Calculated properties

- K5(CN2)3 [Im-3m], (110) surface: the study of adsorption in HSE06 (starting from r2SCAN's structures) energy of oxygen adsorption with the Heyd–Scuseria–Ernzerhof (HSE06) functional 1.991 eV
- (100)-oriented delta′-Ti2N surface [#141]: the study of adsorption in HSE06 (starting from r2SCAN's structures) energy of oxygen adsorption with the Heyd–Scuseria–Ernzerhof (HSE06) functional -3.045 eV
- (001)-oriented stannite-type Cu2MgSnS4 surface: the study of adsorption in HSE06 (starting from r2SCAN's structures) energy of oxygen adsorption with the Heyd–Scuseria–Ernzerhof (HSE06) functional 2.13 eV, energy of sulfur adsorption with the Heyd–Scuseria–Ernzerhof (HSE06) functional 1.37 eV, HSE06 adsorption energy difference ΔE_O* − ΔE_S* 0.76 eV
- (112)-oriented ThPt2Al2 surface [#129]: the study of adsorption in HSE06 (starting from r2SCAN's structures) energy of oxygen adsorption with the Heyd–Scuseria–Ernzerhof (HSE06) functional -2.396 eV
- (110)-oriented In8SbAs7 surface [#216]: the study of adsorption in HSE06 (starting from r2SCAN's structures) (remark: on one of two sides that nearly tie) energy of oxygen adsorption with the Heyd–Scuseria–Ernzerhof (HSE06) functional 1.41 eV, energy of sulfur adsorption with the Heyd–Scuseria–Ernzerhof (HSE06) functional 0.26 eV, HSE06 adsorption energy difference ΔE_O* − ΔE_S* 1.15 eV
- (001)-oriented Nb5Ga2Sb surface [#140]: the study of adsorption in HSE06 (starting from r2SCAN's structures) energy of oxygen adsorption with the Heyd–Scuseria–Ernzerhof (HSE06) functional -3.363 eV
- Cu2MgSiS4 [Pmn21], (010) surface: the study of adsorption in HSE06 (starting from r2SCAN's structures) energy of oxygen adsorption with the Heyd–Scuseria–Ernzerhof (HSE06) functional 1.92 eV, energy of sulfur adsorption with the Heyd–Scuseria–Ernzerhof (HSE06) functional 1.39 eV, HSE06 adsorption energy difference ΔE_O* − ΔE_S* 0.54 eV
- (10-1)-oriented BeHf6N4 surface [#12]: the study of adsorption in HSE06 (starting from r2SCAN's structures) energy of oxygen adsorption with the Heyd–Scuseria–Ernzerhof (HSE06) functional -2.615 eV
- (11-21)-oriented Sc3Pd2Hg3 surface [#189]: the study of adsorption in HSE06 (starting from r2SCAN's structures) energy of oxygen adsorption with the Heyd–Scuseria–Ernzerhof (HSE06) functional -2.186 eV
- chalcopyrite CdSnAs2 [I-42d], (110) surface: the study of adsorption in HSE06 (starting from r2SCAN+rVV10's structures) energy of oxygen adsorption with the Heyd–Scuseria–Ernzerhof (HSE06) functional 1.41 eV, energy of sulfur adsorption with the Heyd–Scuseria–Ernzerhof (HSE06) functional 0.19 eV, HSE06 adsorption energy difference ΔE_O* − ΔE_S* 1.22 eV
- (10-1)-oriented BiScSe3 surface [#11]: the study of adsorption in HSE06 (starting from r2SCAN+rVV10's structures) energy of oxygen adsorption with the Heyd–Scuseria–Ernzerhof (HSE06) functional 1.44 eV, energy of sulfur adsorption with the Heyd–Scuseria–Ernzerhof (HSE06) functional 0.72 eV, HSE06 adsorption energy difference ΔE_O* − ΔE_S* 0.73 eV
- (110)-oriented zincblende ZnS surface [#216]: the study of adsorption in HSE06 (starting from r2SCAN's structures) energy of oxygen adsorption with the Heyd–Scuseria–Ernzerhof (HSE06) functional 2.56 eV, energy of sulfur adsorption with the Heyd–Scuseria–Ernzerhof (HSE06) functional 1.05 eV, HSE06 adsorption energy difference ΔE_O* − ΔE_S* 1.51 eV
- (211)-oriented Ta2Cu surface [#140]: the study of adsorption in HSE06 (starting from r2SCAN's structures) energy of oxygen adsorption with the Heyd–Scuseria–Ernzerhof (HSE06) functional -2.741 eV
- (10-14)-oriented ScTaN2 surface [#166]: the study of adsorption in HSE06 (starting from r2SCAN's structures) energy of oxygen adsorption with the Heyd–Scuseria–Ernzerhof (HSE06) functional -1.283 eV
- (221)-oriented Ti2NbGe2 surface [#127]: the study of adsorption in HSE06 (starting from r2SCAN's structures) energy of oxygen adsorption with the Heyd–Scuseria–Ernzerhof (HSE06) functional -2.734 eV
- (131)-oriented HfZr5N6 surface [#12]: the study of adsorption in HSE06 (starting from r2SCAN's structures) energy of oxygen adsorption with the Heyd–Scuseria–Ernzerhof (HSE06) functional -0.934 eV
- BaAgP [P63/mmc], (10-12) surface: the study of adsorption in HSE06 (starting from r2SCAN's structures) energy of oxygen adsorption with the Heyd–Scuseria–Ernzerhof (HSE06) functional -0.25 eV, energy of sulfur adsorption with the Heyd–Scuseria–Ernzerhof (HSE06) functional -1.17 eV, HSE06 adsorption energy difference ΔE_O* − ΔE_S* 0.92 eV
- (010)-oriented MgAl2SiN4 surface [#31]: the study of adsorption in HSE06 (starting from r2SCAN+rVV10's structures) energy of oxygen adsorption with the Heyd–Scuseria–Ernzerhof (HSE06) functional 1.60 eV, energy of sulfur adsorption with the Heyd–Scuseria–Ernzerhof (HSE06) functional -0.46 eV, HSE06 adsorption energy difference ΔE_O* − ΔE_S* 2.057 eV
- (001)-oriented TiNi2Cu surface [#59]: the study of adsorption in HSE06 (starting from r2SCAN's structures) energy of oxygen adsorption with the Heyd–Scuseria–Ernzerhof (HSE06) functional -1.05 eV, energy of nitrogen adsorption with the Heyd–Scuseria–Ernzerhof (HSE06) functional -0.86 eV, HSE06 adsorption energy difference ΔE_N* − ΔE_O* 0.196 eV
- BeP2 [C2/c], (11-1) surface: the study of adsorption in HSE06 (starting from r2SCAN's structures) energy of oxygen adsorption with the Heyd–Scuseria–Ernzerhof (HSE06) functional -0.25 eV, energy of sulfur adsorption with the Heyd–Scuseria–Ernzerhof (HSE06) functional -0.02 eV, HSE06 adsorption energy difference ΔE_O* − ΔE_S* -0.22 eV
- Cu2HgSnTe2Se2 [C2], (100) surface: the study of adsorption in HSE06 (starting from r2SCAN+rVV10's structures) energy of oxygen adsorption with the Heyd–Scuseria–Ernzerhof (HSE06) functional 2.00 eV, energy of sulfur adsorption with the Heyd–Scuseria–Ernzerhof (HSE06) functional 0.94 eV, HSE06 adsorption energy difference ΔE_O* − ΔE_S* 1.06 eV
- B6As [R-3m], (01-12) surface, slab: large: the study of adsorption in HSE06 (starting from r2SCAN's structures) energy of oxygen adsorption with the Heyd–Scuseria–Ernzerhof (HSE06) functional 0.55 eV, energy of sulfur adsorption with the Heyd–Scuseria–Ernzerhof (HSE06) functional -1.51 eV, HSE06 adsorption energy difference ΔE_O* − ΔE_S* 2.065 eV
- Hf4CoBi2 [I4/mcm], (110) surface: the study of adsorption in HSE06 (starting from r2SCAN's structures) energy of oxygen adsorption with the Heyd–Scuseria–Ernzerhof (HSE06) functional -2.816 eV
- (11-20)-oriented ZnAlAsSe surface [#160]: the study of adsorption in HSE06 (starting from r2SCAN+rVV10's structures) energy of oxygen adsorption with the Heyd–Scuseria–Ernzerhof (HSE06) functional 0.25 eV
- (10-14)-oriented HfTiN2 surface [#166]: the study of adsorption in HSE06 (starting from r2SCAN's structures) energy of oxygen adsorption with the Heyd–Scuseria–Ernzerhof (HSE06) functional -0.969 eV
- Sc2RhIn [P4/mmm], (110) surface: the study of adsorption in HSE06 (starting from r2SCAN's structures) energy of oxygen adsorption with the Heyd–Scuseria–Ernzerhof (HSE06) functional -2.578 eV
- (103)-oriented Hf2TiN surface [#71]: the study of adsorption in HSE06 (starting from r2SCAN's structures) energy of oxygen adsorption with the Heyd–Scuseria–Ernzerhof (HSE06) functional -3.31 eV
- (001)-oriented ThSnSe surface [#129]: the study of adsorption in HSE06 (starting from r2SCAN+rVV10's structures) energy of oxygen adsorption with the Heyd–Scuseria–Ernzerhof (HSE06) functional 0.49 eV
- (0001)-oriented Zr2B surface [#187]: the study of adsorption in HSE06 (starting from r2SCAN's structures) energy of oxygen adsorption with the Heyd–Scuseria–Ernzerhof (HSE06) functional -3.49 eV
- Hf3Mo2N3 [I4/mmm], (001) surface: the study of adsorption in HSE06 (starting from r2SCAN's structures) energy of oxygen adsorption with the Heyd–Scuseria–Ernzerhof (HSE06) functional -0.705 eV
- (111)-oriented NiCu2Zn surface [#123]: the study of adsorption in HSE06 (starting from r2SCAN's structures) energy of oxygen adsorption with the Heyd–Scuseria–Ernzerhof (HSE06) functional 0.99 eV, energy of nitrogen adsorption with the Heyd–Scuseria–Ernzerhof (HSE06) functional 1.42 eV, HSE06 adsorption energy difference ΔE_N* − ΔE_O* 0.429 eV
- (0001)-oriented La2ThB6C3 surface [#166]: the study of adsorption in HSE06 (starting from r2SCAN's structures) energy of oxygen adsorption with the Heyd–Scuseria–Ernzerhof (HSE06) functional -2.55 eV